Simulation summary

We ran scalar-relativistic Hartree-Fock on an isolated pair of neutral O and Pb atoms (lowest electronic state found, relative to the separate atoms) (remark: not checked against measurements; lacks spin-orbit coupling, which matters here) and found that its pair interaction energy at an interatomic distance of 1.5 Å is 4.376 eV, its pair interaction energy at an interatomic distance of 1.6 Å is 1.381 eV and its pair interaction energy at an interatomic distance of 1.8 Å is -0.838 eV. When an isolated neutral Ne–As atom pair (lowest state found, referenced to the free atoms) is calculated with scalar-relativistic Hartree-Fock (remark: not checked against measurements), the pair interaction energy at an interatomic distance of 1.6 Å is 5.804 eV, the pair interaction energy at an interatomic distance of 1.8 Å is 3.853 eV, the pair interaction energy at an interatomic distance of 2 Å is 2.215 eV, the pair interaction energy at an interatomic distance of 2.2 Å is 1.251 eV, the pair interaction energy at an interatomic distance of 2.4 Å is 0.698 eV and the pair interaction energy at an interatomic distance of 2.6 Å is 0.385 eV. We ran scalar-relativistic PBE0 on an isolated pair of neutral Re and Pb atoms (lowest electronic state found, relative to the separate atoms) (remark: not checked against measurements; lacks spin-orbit coupling, which matters here) and found that its pair interaction energy at an interatomic distance of 1.2 Å is 148.8 eV, its pair interaction energy at an interatomic distance of 1.3 Å is 98.24 eV, its pair interaction energy at an interatomic distance of 1.4 Å is 65.32 eV, its pair interaction energy at an interatomic distance of 1.5 Å is 43.24 eV, its pair interaction energy at an interatomic distance of 1.6 Å is 28.54 eV and its pair interaction energy at an interatomic distance of 1.8 Å is 11.06 eV. We ran scalar-relativistic PBE0 on an isolated pair of neutral Cl and Cd atoms (lowest electronic state found, relative to the separate atoms) (remark: not checked against measurements) and found that its pair interaction energy at an interatomic distance of 0.25 Å is 8631.4 eV, its pair interaction energy at an interatomic distance of 0.3 Å is 5758.9 eV, its pair interaction energy at an interatomic distance of 0.35 Å is 3961.4 eV, its pair interaction energy at an interatomic distance of 0.4 Å is 2769.0 eV, its pair interaction energy at an interatomic distance of 0.5 Å is 1478.8 eV and its pair interaction energy at an interatomic distance of 0.6 Å is 866.1 eV.